Crystal; System; Functional; Remark; Result
amorphous indium gallium zinc oxide with an atomic ratio of In:Ga:Zn = 3:2:1; "In atom (neighbours O at 2.11, 2.20, 2.21, 2.25 and 2.40 Å; H at 1.85 Å; nearest metal Ga at 3.16 Å; 1.85 Å from the defect) at interstitial H (charge -1; as H on metal; nearest metals In at 1.8 Å, In at 1.9 Å, In at 2.7 Å, In at 3.0 Å and Zn at 3.2 Å)"; r2SCAN ΔSCF; "not checked against measurements; a learned potential made the glass; usually not the lowest form at this charge; without the cell's charged background, about 0.2 eV higher per unit of positive charge"; core-level In 3d binding-energy shift (relative to its element's mean in the defect-free film) -0.16 eV
vacuum-separated ZrO₂ (101) slab containing 6 cation planes and constructed from the non-centrosymmetric orthorhombic structure (space group Pca2_1); polar axis along c, 3 H₂O adsorbed on each surface and 1 H⁺ transferred from the positive to the negative surface per 37 Å² cell; r2SCAN+rVV10; not checked against measurements; "mean bond length of O bound to 2 cations (at the polarization's positive face) 2.01 Å; mean Bader charge of O bound to 2 cations (at the polarization's positive face) -1.28 e"
β-Si₃N₄(101̄0) with 4.5 NH₂ and 4.5 NH per nm², after adsorbing 0.8 HCl per nm²; lateral cell area of 1.32 nm²; r2SCAN+rVV10; from a provisional projection; "mean H-N ICOHP (added H bonded to 1 N) -8.52 eV; mean H-N bond order ICOBI (added H bonded to 1 N) 0.77"
2D heterojunction of monolayer ZrSe₂ and polar α-In₂Se₃-structured monolayer Al₂Se₃; 1×1/1×1 stacking, polar layer strained to match, polarization pointing toward ZrSe₂ on its tetrahedral side; rev-vdW-DF2 with spin-orbit coupling; "not checked against measurements; rough, as the gap is nearly or fully closed"; "valence band offset (ZrSe2's edge minus the polar layer's) -0.280 eV; valence band edge of ZrSe2 relative to the vacuum below the polar layer -6.856 eV; conduction band offset (ZrSe2's edge minus the polar layer's) -1.684 eV; conduction band edge of ZrSe2 relative to the vacuum below the polar layer -6.606 eV"
OSG (SiCOH) with one methyl group per three Si atoms (modeled as Si₃₀C₁₀O₅₅H₃₀); reaction Si-CH3 + H2S → Si-SH + CH4 of one molecule with one Si-CH3 bond, once the molecule has reacted with one 1.84 Å bond taken as typical, where the attacked silicon was bonded to 3 O and 1 C and the departing carbon to 3 H and 1 Si, making angles of 110°, 111° and 111° with the bond; r2SCAN+rVV10; the glass is a bond-switching model; "Bader charge of the attacked Si 3.14 e; Bader charge of the molecule's S -0.68 e"
initially bare tetragonal SrTiO3(001), TiO2-ended, after adsorbing 9.9 HCl per nm²; 1.21 nm² cell; r2SCAN+rVV10; "a rebuilt layer, which a real surface needn't reach; from a provisional projection"; "mean ICOHP of the intact back bonds to Sr, Ti before the modification (surface O bonded to 1 H of the added atoms) -2.84 eV; mean ICOHP of the intact back bonds to Sr, Ti after the modification (surface O bonded to 1 H of the added atoms) -1.75 eV"
reaction Ru(Me-amd)2(CO)2* + O* → Ru(Me-amd)(CO)2* + CH3NC(CH3)(O)NCH3* on Ru(10-15) precovered with 5.9 O per nm²; 1.69 nm² cell, Me-amd: N,N'-dimethylacetamidinate; RPBE//rev-vdW-DF2; "the layer rearranges into a higher form than its reference, and a lower one may exist; the search may have missed a lower arrangement of the layer; the path's real top is probably higher; only an estimate, as no saddle converged; it binds differently on the clean surface; the clean surface's cell may differ in width; the clean surface's value is doubtful"; energy of the transition state less that on the clean surface, both relative to the gas 1.88 eV
polar orthorhombic (Pca21) ZrO2 with uncompensated vacancies on 1.56% of the O sites; (001) film at 0% biaxial strain, Zr32O63 cell, uniform polarization reversal through the tetragonal structure; HSE06 on r2SCAN+rVV10 geometries; -; computed band gap (at the transition state) 2.26 eV
Ga₂O₃ (amorphous); "O atom (of a hydroxyl; neighbours Ga at 1.88 Å (which has 4 O), Ga at 1.96 Å (5 O); H at 0.982 Å; 0.98 Å from the defect) at interstitial H (charge +1; as a hydroxyl; nearest metals Ga at 2.5 Å, Ga at 2.5 Å, Ga at 2.7 Å, Ga at 2.9 Å and Ga at 3.1 Å)"; r2SCAN with a full core hole; "such values missed their lab check; a learned potential made the glass"; "shift of the onset of the O K-edge absorption (relative to the same atom without the defect) 1.67 eV; shift of the centroid of the O K-edge absorption (relative to the same atom without the defect) 0.93 eV"
layered hexagonal (held flat) AlN with Be on 12.5% of the cation sites and Hf on 12.5% of the cation sites; stress-free, one quasi-random Al36Be6Hf6N48 cell; DFT (LDA); not checked against measurements; "lattice constant a 3.292 Å; lattice constant c 4.217 Å"
an antiparallel bilayer of CdI2-type ZnBr2 on SnS2 in AbC AcB stacking; sites lettered from the bottom, anions in capitals, strained to a common lattice; rev-vdW-DF2; not checked against measurements; "electrostatic potential step (vacuum above minus below) 141.0 mV; interlayer shear mode of rigid layers 16.2 cm-1; interlayer breathing mode of rigid layers 30.3 cm-1"
clean Au(111) surface after uptake of 1.1 F atoms/nm²; lateral cell area of 0.87 nm²; r2SCAN+rVV10; -; "mean Bader charge before the modification (surface Au bonded to 1 F of the added atoms) -0.03 e; mean Bader charge after the modification (surface Au bonded to 1 F of the added atoms) 0.13 e; mean length of the intact back bonds to Au before the modification (surface Au bonded to 1 F of the added atoms) 2.907 Å; mean length of the intact back bonds to Au after the modification (surface Au bonded to 1 F of the added atoms) 2.950 Å"
the reaction Ni(CH3CH(CH3)NCHCHNC(CH3)CH3)* → Ni* + CH3CH(CH3)NCHCHNC(CH3)CH3* on Ni(111); -; harmonic transition-state theory on optB88-vdW//rev-vdW-DF2; "the same calculation in rev-vdW-DF2 missed its lab check on barriers; DFT didn't follow the whole path"; "log10 of the forward rate constant in s⁻¹ (200 °C) 3.5; log10 of the forward rate constant in s⁻¹ (300 °C) 4.9; log10 of the forward rate constant in s⁻¹ (400 °C) 5.8; log10 of the backward rate constant in s⁻¹ (300 °C, per site at unit coverages) 7.1"
F-terminated α-Al₂O₃(0001) (15.3 F/nm²); ligand transfer F* + Al(C2H5)3 → C2H5* + AlF(C2H5)2, which hands C2H5 to a top Al atom (originally bonded to 3 O and 3 F), lateral cell area of 1.37 nm²; r2SCAN+rVV10; "not checked against measurements; a surface atom is also pulled from its site"; reaction energy (from the separated reactants to the adsorbed products, before desorption) 0.28 eV
GeH₄ + HN(CH₃)₂ → GeH₃N(CH₃)₂ + H₂ (gas-phase protonolysis); -; ωB97X-D3(BJ); -; "reaction entropy at 298 K and 1 bar -21.7 J/(mol K); zero-point contribution to the reaction enthalpy -18.0 kJ/mol"
C dangling bond (backed by three Si, a C adatom over a second-layer C) near the interface of SiO2 on the polar faces of 4H-SiC (model 2); 0.5 Å into the amorphous SiO2 from interface 1, the Si face, (0001), of 4H-SiC against SiO2, total charge 0, reaction: C• + H2 → C-H + H; r2SCAN + transition-state theory with a kT/h prefactor; "one path at one site in one model; the released atom ends up bonded, not free; the same calculation in HSE06 missed its lab check"; "log10 of the zero-point-corrected forward rate per second (at 125 °C) 11.0; log10 of the zero-point-corrected forward rate per second (at 400 °C) 12.0; log10 of the zero-point-corrected reverse rate per second (at 125 °C) -21.4; log10 of the zero-point-corrected reverse rate per second (at 400 °C) -7.2"